Crystal	Theory	Result
In-doped a-Ti0.50Si0.50/Si contact (sample 3, dopant on Si site 1 in plane 3, with 4 Si neighbors)	PET-MAD (a learned potential, unrelaxed)	ΔE_seg (bulk reference) -0.501 eV
Σ9(114) coincidence-site-lattice boundary in copper hosting carbon in interstitial cavity no. 1	r2SCAN	energy of segregation per defect -0.204 eV; grain boundary energy (GBE) 0.612 J/m2; grain boundary excess volume 0.439 Å; specific GB resistivity γ 0.4029 fΩ m²
O hopping along O-Ge(for Si⁴⁺)-CH2(for O) in amorphous SiO2 with an oxygen vacancy (around 125: Si-O-Si 158° and 127°) at -1.0% strain	HSE06	reaction energy of the hop -3.08 eV; migration barrier Em 1.16 eV
O hopping along Si²⁺-CH2(for O)-Si²⁺ at a Si(001)/SiO2 interface, model A (across 10: Si-O-Si 139°)	PET-MAD (a learned potential)	formation energy with the atom's chemical potential taken in crystalline Si 0.97 eV; migration barrier Em 1.07 eV
O adsorbed on monolayer Mo on W(110) after exposure to 30 L of O2 at 700 K	kinetic Monte Carlo on PET-MAD (a learned potential)	oxygen coverage θO 0.77 ML
(10-11) GB in ruthenium decorated with O in void 1, in a supercell 2 times the size of the base cell	LDA (SIESTA, on a learned potential's structure, single-ζ)	specific GB resistivity γ 0.5587 fΩ m²
S dopant occupying Si site 3 in plane 1 of an amorphous Hf0.50Si0.50 contact to Si (1 Hf and 4 Si nearest neighbors, sample 4)	r2SCAN	volume increase due to the dopant -0.593 Å3; residual energy E_res after removing the dopant 0.00060 eV; abs(ΔV) remaining after removal of the dopant 0.34 Å3
B-doped a-Ti0.50Si0.50/Si contact (sample 14, dopant on Si site 4 in plane 3, with 4 Si neighbors)	a tunnelling model on r²SCAN (VASP, relaxed, force limit: 0.01, k points: 4)	log10 of the specific contact resistivity in Ω·cm² -9.14
sample 3 of Si0.5Ge0.5 contacted by amorphous Ti0.50(Si,Ge)0.50 with the Si atom at site 2 of plane 2 (adjacent to 2 Ge and 2 Si) replaced by Ga	r2SCAN	volume increase due to the dopant -4.84 Å3; residual energy E_res after removing the dopant 0.0025 eV; abs(ΔV) remaining after removal of the dopant 0.79 Å3
Σ5(310) grain boundary in molybdenum with phosphorus occupying interstice 1 and oxygen replacing the host atom at the spacious site	PET-MAD (a learned potential)	energy of segregation per defect -1.75 eV; grain boundary energy (GBE) -1.93 J/m2; grain boundary excess volume 1.23 Å
Σ13(320) Mo grain boundary with S at interstitial site 1, S substituted at the loose site and a vacancy at the tight site	PET-MAD (a learned potential)	energy of segregation per defect -1.76 eV; grain boundary excess volume 0.923 Å
2-fold supercell of the Σ3(112) molybdenum grain boundary with carbon in interstice 1 and sulfur replacing the host atom at the spacious site	PET-MAD (a learned potential)	energy of segregation per defect -0.76 eV; grain boundary energy (GBE) -0.413 J/m2; grain boundary excess volume 0.748 Å